Calculated properties

* F transport along the Σ9 (221) symmetric [1-10]-tilt grain boundary in face-centered cubic Rh: RPBE (remark: the same calculation in r2SCAN missed its lab check) Em of the substitutional F–Rh vacancy pair along [1-10] 0.94 eV, Em of the substitutional F–Rh vacancy pair along [11-4] 1.17 eV, activation energy for migration of interstitial F along [1-10] 0.07 eV, activation energy for migration of interstitial F along [11-4] 2.05 eV